Simulation summary

Q: What does r²SCAN+rVV10 give for GaN:Er (33.3 cat%), layered hexagonal structure with the layers fixed flat (zero external stress, random alloy modelled by one Ga₃₂Er₁₆N₄₈ SQS) (remark: not checked against measurements)?
A: The energy relative to the wurtzite phase is 250.3 meV per formula unit.

Q: What does LAK on r²SCAN geometries give for an In atom (bonded to 5 O; to 6 O without the defect; 2.71 Å from the defect) at interstitial H (charge -1; as a hydroxyl; nearest metals In at 2.6 Å, In at 2.7 Å, In at 2.8 Å, In at 2.8 Å and In at 3.1 Å) in glassy In₂O₃ (remark: such values missed their lab check, which had only other elements; a learned potential made the glass; it may ionize in a larger cell; metals trap two of the electrons, and in HSE06 such forms are almost never as stable as charge +1; includes a lasting rearrangement of the glass)?
A: The C_Q (e²qQ/h) of ¹¹⁵In is 353 MHz.

Q: What does detailed balance with unit sticking on RPBE//rev-vdW-DF2 give for cyclo[CH₂CH₂CH₂CH₂CHCH]* on Ru(10-15) (remark: the same calculation in rev-vdW-DF2 missed its lab check on binding energies)?
A: The common logarithm of the desorption rate coefficient k_des in s⁻¹ at 200 °C is 10.5, the common logarithm of the desorption rate coefficient k_des in s⁻¹ at 300 °C is 11.7 and the common logarithm of the desorption rate coefficient k_des in s⁻¹ at 400 °C is 12.4.

Task: estimate the r²SCAN-D4//PBE0-D3(BJ) result for the gas-phase reaction Zr(OMe)4(OMe2) → Zr(OMe)4 + Me2O (remark: not checked against measurements).
Answer: BDE_298 44.0 kJ mol⁻¹

Q: What does r²SCAN give for a Ga atom (bonded to 5 O; to 6 O without the defect; 2.13 Å from the defect) at an O vacancy (charge +2; the missing O was bonded to 2 In and 1 Ga; nearest metals Ga at 2.1 Å, In at 2.5 Å, In at 2.5 Å, Ga at 2.6 Å and Ga at 3.3 Å) in glassy InGaZnO₄ (remark: not checked against measurements; a learned potential made the glass; without the cell's charged background, about 0.2 eV higher per unit of positive charge; with the core hole its sign may differ)?
A: The initial-state ΔBE(Ga 1s) vs. the Ga mean in the defect-free film is 0.03 eV and the ΔEB(Ga 1s, initial state) with respect to the same site in the defect-free cell is 0.47 eV.

Q: What does ωB97M-V//ωB97X-D3(BJ) give for the gas-phase dissociation AsOCl⁺ → AsCl⁺ + O (remark: not checked against measurements)?
A: The fragmentation energy at 0 K is 3.33 eV.

Task: estimate the rev-vdW-DF2//r²SCAN+rVV10 result for the reaction O-AlEt2* + H2O + H2O → O-AlEt(OH)* + C2H6 + H2O (co-reactant's ligand exchange; following O-H* + AlEt3 → O-AlEt2* + C2H6; the grafted Al is bonded to one O and one OH of the surface) on hydroxylated α-cristobalite SiO₂(101) with 4.9 single silanols per nm² (surface cell area 1.63 nm²) (remark: r2SCAN+rVV10 missed its lab check on barriers).
Answer: Ea from the adsorbed state 0.64 eV, ETS − E(separated reactants) -0.79 eV, reverse barrier from the adsorbed products 2.22 eV and max(Ej − Ei) over all states i and later states j of the reaction path, including the desorbed state 1.12 eV

Q: What does r²SCAN with semicore states give for an In atom (bonded to 6 O at 2.03 to 2.53 Å) in amorphous In-Ga-Zn oxide (In:Ga:Zn = 4:2:3) (defect-free, quenched sample 4) (remark: such values missed their lab check, which had only other elements; a learned potential made the glass)?
A: The C_Q (e²qQ/h) of ¹¹⁵In is -326 MHz.